First-principles data

| crystal | symmetry | system | functional | longitudinal elastic constant c_l (input to AMSET) [GPa] |
|---|---|---|---|---|
| Ba1 Li2 Se4 Si1 | I-42m | temperature: 300, bands: hse06, carriers: holes, doping: 19 | strained cells' stresses (r2SCAN+rVV10) | 67 |